Within HSE06 hybrid DFT, Ca₂TaMoO₆ (P2₁/m) is found to have a volume of 12.2 Å³ per atom.
Ca₃Pd₇B₂(101̄4) surface (R3̄m) was studied in r2SCAN meta-GGA, where its work function equals 3.35 eV.
Within r2SCAN meta-GGA, AgCdInPo₃ (Cm) is found to have a net magnetic moment of 0.00 μB per atom.
Within r2SCAN+U+rVV10, Cu₅O₂(PO₄)₂(111) surface (P1̄) is found to have an ionization potential of 7.68 eV.
An interstitial S atom (Sᵢ) in ordered Zr₀.₅Ti₂.₅N₂ (C2/m) was studied in r2SCAN meta-GGA, where its binding energy of one added S atom equals 1.46 eV, its volume that one added S atom takes up equals 12.1 Å³ and its change of the cell's net moment with one S atom added equals 0.00 μB.
LiZnGe (P6̄m2) was studied in r2SCAN+rVV10, where its shear modulus equals 40 GPa and its Young's modulus equals 98 GPa.
PrOS (Cmce) was studied in HSE06 hybrid DFT (remark: 4f levels left out), where its theoretical band gap equals 2.41 eV.
Within r2SCAN+rVV10, a neutral Te vacancy (VTe) in AgCuHgSnTe₄ (I4̄) is found to have a change of the net moment by a vacancy of 0.00 μB.
Hf₅Sb₉ (P4/n) was studied in r2SCAN meta-GGA, where its density equals 9.76 g/cm³, its energy above competing phases equals -6 meV/atom, its cohesive energy equals 4.41 eV/atom and its states at Fermi level equals 0.36 per eV per atom.
LaNiAg(112) surface (Pnma) (treated as non-magnetic) was studied in r2SCAN meta-GGA, where its surface energy equals 1.04 J/m².
Within DFT (PBEsol), β-V₄As₃ is found to have a net magnetic moment of 0.00 μB per atom.
Within r2SCAN meta-GGA, TaH2 (Fm-3m) is found to have a volume of 7.6 Å³ per atom.